DFT results

compound & case & theory & remark & Ti 2p3/2 XPS peak position on a Fermi-referenced binding-energy scale calibrated with one measured line [eV] \\
\hline
clean TiN(100) slab & surface Ti atom (bonded to 5 N, and to N of the adsorbate; 0.2 Å above the adsorbate-free surface's top heavy atom) beside intact adsorbed NO, coverage 0.86 per nm² & RPBE ΔSCF on r2SCAN+rVV10 geometries & its lab check passed, but had no case like this; its calibration, in a metal, may not carry over & 454.61 \\